[HSE06] m-zirconia, (Nb_Zr–Cl_O) defect complex, most favourable atomic arrangement for each defect charge (remark: the supercell may bias an open shell's anisotropy; not checked against measurements): slope of the defect formation energy versus biaxial strain in the (001) plane (tensile positive) for charge state 0 = -227 meV/%, slope of defect formation energy vs. axial tensile strain, uniaxial stress in the [100] direction, q = 0 = -17 meV/%
[HSE06] monoclinic hafnium oxide (space group P21/c, no. 14), (Y_Hf–Mg_Hf) defect complex, most favourable atomic arrangement for each defect charge (remark: the supercell may bias an open shell's anisotropy; not checked against measurements): slope of the defect formation energy versus biaxial strain in the (001) plane (tensile positive) for charge state 0 = -109 meV/%, slope of defect formation energy vs. axial tensile strain, uniaxial stress in the [100] direction, q = 0 = -73 meV/%
[r2SCAN] quartz (silica) (space group P3221, no. 154), (V_Si–Ge_Si) defect complex, most favourable atomic arrangement for each defect charge (remark: depends on the cell's size; the supercell may bias an open shell's anisotropy; not checked against measurements): linear strain dependence of the formation energy under in-plane biaxial tension on (001), defect charge -1, Fermi level pinned at the valence band edge = 138 meV/%, rate of change of the formation energy with uniaxial-stress tensile strain along [100], q = -1, Fermi energy at the valence band edge, lowest value over orientations = -53 meV/%, maximum strain derivative of the defect formation energy over orientations, uniaxial tension along [100], charge state -1, Fermi level at the VBM = 249 meV/%
[r2SCAN] HfZrO4 (space group Pc), La on Hf's site next to W on Hf's site, an ordered alloy, in its lowest form at each charge (remark: the supercell may bias an open shell's anisotropy; not checked against measurements): linear strain dependence of the formation energy under in-plane biaxial tension on (001), defect charge -1, Fermi level pinned at the valence band edge = -207 meV/%, linear coefficient of E_f(ε) for uniaxial stress in the [100] direction, ε > 0 in tension, charge state -1, ε_F at the VBM = -40 meV/%